MoAl3 [C2/m], (51-2) surface, ending in MoAl3 over MoAl3 by DFT-r2SCAN => E_vac − EF 4.49 eV
CuTiSn2S5 [Cmc21], (021) surface, ending in S over S, Sn and S by r2SCAN+rVV10 => E_vac − EF 5.79 eV
ScPtBi [F-43m], (111) surface, ending in Bi over Pt by DFT-r2SCAN => E_vac − EF 4.66 eV
Co2GdBaO5 (100) [P4/mmm], Co2O3 termination above BaGdO2 by DFT-r2SCAN => E_vac − EF 5.11 eV
Zn5PtZr (100) [P4/mmm], ZrPtZn2 termination above 3 Zn by DFT-r2SCAN => E_vac − EF 4.44 eV
Bi2Ba (001) [P21/m], Bi termination above Ba by r2SCAN+rVV10 => E_vac − EF 3.20 eV
Ni2ZrLaGe2 (0001) [P-3m1], half a layer of La termination above Ge by DFT-r2SCAN => E_vac − EF 2.00 eV
PtSrSi (111) [P213], Pt termination above 3 Si by DFT-r2SCAN => E_vac − EF 4.04 eV
Sn2MoNb5 (001) [P-4m2], Nb termination above Nb2Sn by DFT-r2SCAN => E_vac − EF 3.55 eV
hexagonal VB2 (0001), V termination above 2 B by DFT-r2SCAN => E_vac − EF 4.57 eV [measured: VB2 (P6/mmm): work function 3.88 eV (probably effective work function, thermionic emission)]
SnIn3Ba2 (100) [Cm], Ba termination above In by DFT-r2SCAN => E_vac − EF 2.42 eV
Mn3NbP6O24 (01-12) [R3], O (out of 3 O) termination above O by DFT-r2SCAN => E_vac − EF 8.06 eV
Fe5Ni3 [Cmmm], (110) surface, ending in Ni over Fe by DFT-r2SCAN => E_vac − EF 4.20 eV
AgTbAs2 (001) [Pnma], As termination above TbAgAs by DFT-r2SCAN => E_vac − EF 3.99 eV
InIr2RhMg2Y3 (010) [Amm2], Mg termination above YRhIn by DFT-r2SCAN => E_vac − EF 3.36 eV
InMg7 (001) [I4/mmm], MgIn termination above 2 Mg by DFT-r2SCAN => E_vac − EF 3.91 eV